Ni3Cu3Sn2 (P-6m2, hexagonal) by r2SCAN (remark: doubtful: it includes the strain energy of another functional's geometry) => E_form -0.1 eV atom⁻¹
LaCu2Ge2 (I4/mmm, tetragonal) by PBEsol => lattice constant a 4.183 Å, cell parameter along the c axis 10.11 Å, theoretical density 7.725 g cm⁻³, average nearest-neighbor distance ⟨dNN⟩ 2.598 Å, minimum atomic pair distance r_min 2.443 Å; vs measured: a = 4.265, c = 10.17 Å (CeAl2Ga2 type)
Al3Ga5Te4Se2S2, sheet by PBE+D3 (remark: doubtful) => CBM depth below vacuum 3.9 eV
Cd2SeS (P-4m2, tetragonal) by LDA => polycrystalline shear modulus in the Voigt-Reuss-Hill approximation 17.27 GPa, modulus of elasticity (Hill average) 47.28 GPa, excess enthalpy over a mechanical mixture of F-43m CdS and F-43m CdSe 5.090 meV per atom